Computed values

Li2CaSi [F-43m, cubic]; PET-OMat-S (machine-learned potential); longitudinal wave velocity of the polycrystalline aggregate: 5.423 km/s; polycrystalline shear wave velocity: 2.582 km/s; Debye temperature from elastic constants: 319.2 K
ordered Ta0.5Nb0.5Ru [Imma, orthorhombic]; PBEsol; longitudinal wave velocity of the polycrystalline aggregate: 5.162 km/s; polycrystalline shear wave velocity: 2.128 km/s; Debye temperature from elastic constants: 287.6 K
Nb6IrPt [Pm-3, cubic]; PBEsol; longitudinal wave velocity of the polycrystalline aggregate: 5.585 km/s; polycrystalline shear wave velocity: 2.913 km/s; Debye temperature from elastic constants: 378.9 K
MgY2Ag [Fm-3m, cubic]; PET-OMAD-S (machine-learned potential); longitudinal wave velocity of the polycrystalline aggregate: 3.954 km/s; polycrystalline shear wave velocity: 2.027 km/s; Debye temperature from elastic constants: 232.7 K
Tl2In3Br3I2 [C2/m, monoclinic]; PBEsol; longitudinal wave velocity of the polycrystalline aggregate: 2.038 km/s; polycrystalline shear wave velocity: 0.971 km/s; Debye temperature from elastic constants: 97.84 K
CsCl-type LiTl; PET-OMAD-S (machine-learned potential); longitudinal wave velocity of the polycrystalline aggregate: 2.465 km/s; polycrystalline shear wave velocity: 1.361 km/s; Debye temperature from elastic constants: 166.6 K
BaSrPdPtH8 [Cm]; PBEsol; longitudinal wave velocity of the polycrystalline aggregate: 3.241 km/s; polycrystalline shear wave velocity: 1.698 km/s; Debye temperature from elastic constants: 242.4 K
LiYAuTl [F-43m, cubic]; MACE-MPA-0 (machine-learned potential); longitudinal wave velocity of the polycrystalline aggregate: 3.320 km/s; polycrystalline shear wave velocity: 1.725 km/s; Debye temperature from elastic constants: 208.9 K